Computed values

Calculations on the reaction CH2C* → CH2* + C* on Al/Cu-terminated η2-CuAl(001) (axes b < c < a) with RPBE//rev-vdW-DF2 (remark: not checked against measurements) yield a ΔE of reaction with adsorbates at infinite separation of 0.38 eV. Calculations on the reaction Ta-O + CH3OH → Ta-OCH3 + H-O of one molecule with one Ta-O bond in amorphous phase of Ta2O5 (one representative bond, d(Ta–O) = 2.11 Å, forming ∠Ta–O–Ta = 104° and 127°, attacked Ta bound to 6 O, leaving O to 3 Ta) with r²SCAN+rVV10 (remark: this method missed its lab check on reaction energies; a learned potential made the glass; other bonds change too; the search is unsure in glasses with a metal; the attacked bond doesn't fully break; includes a lasting rearrangement of the glass) yield a net reaction energy E_rxn (reference: molecule in vacuum and empty glass matrix, negative values favorable) of 1.47 eV. Calculations on the reaction Cl* + SiH3* → SiH3Cl (ligand's removal by a reducing agent's fragment; following SiH3Cl → SiH3* + Cl*; the grafted Si is bonded to four Ta of the surface) on bare Ta(110) surface (surface cell area 1.23 nm²) with rev-vdW-DF2//r²SCAN+rVV10 (remark: not checked against measurements) yield a reaction energy with products at infinite separation of 3.52 eV. With optB88-vdW//rev-vdW-DF2, we obtain for the reaction CHCHNH2* → CHCHNH* + H* on Ni/Si-terminated NiSi(010) (axes b < a < c) (remark: not checked against measurements) a ΔE of reaction with adsorbates at infinite separation of -0.55 eV. With rev-vdW-DF2, we obtain for CH3(ads) → CH2(ads) + H(ads) on Mo(321) (CH3 precoverage 7.2 nm⁻²) (1.11 nm² surface supercell) (remark: not checked against measurements; the search may have missed a lower arrangement of the layer) a ΔE of reaction with adsorbates at infinite separation of -0.52 eV. Calculations on the reaction Ir(cod)(Cp)* + O* → Ir(cyclo[CCHCHCHCH])(cod)* + OH* on Ir(100) (cod: 1,5-cyclooctadiene) with rev-vdW-DF2 (remark: this method puts whole depositions too far uphill; an adsorbate's ring lies on the surface, and has nearly left its metal) yield a ΔE of reaction with adsorbates at infinite separation of -3.70 eV. Calculations on the surface reaction Ti(CH3)Cl3* + AlCl3* ⟶ Ti(CH3)Cl2* + AlCl4* on the Al-terminated Al3Ti(110) slab with r²SCAN+rVV10//rev-vdW-DF2 (remark: this method puts whole depositions too far uphill; may include the slab's own magnetism) yield a ΔE of reaction with adsorbates at infinite separation of 0.66 eV. With optB88-vdW//rev-vdW-DF2, we obtain for the reaction SiOC(CH3)(CHC(CH3)(O))* → acac* + Si* on Co/Si-terminated CoSi2(110) (acac: acetylacetonate) (remark: not checked against measurements) a ΔE of reaction with adsorbates at infinite separation of -0.38 eV.